| compound | symmetry | method | theoretical energy band gap [eV] | experimental value |
|---|---|---|---|---|
| CaSbS2Br | Pnma, #62 | r²SCAN+rVV10 | 1.7 | - |
| strontium oxide (SrO) | P6_3/mmc, #194 | optB86b-vdW | 2.6 | SrO (Fm-3m): band gap 5.7 eV |
| LuAgTe2 | Cc, #9 | r²SCAN+rVV10 | 0.5 | - |
| Li11O4(PO4) | P2 | r2SCAN meta-GGA | 5.0 | - |
| Tl4BaV2O8 | R-3m | G0W0 with spin-orbit coupling | 4.0 | - |
| KTa3S6 | R32, #155 | r²SCAN+rVV10 | 0.0 | - |
| LuCuS2 | P3m1, #156 | DD-r²SCANH with spin-orbit coupling | 2.5 | - |
| SrCu2O4 | Fmmm, #69 | r2SCAN meta-GGA | 0.8 | - |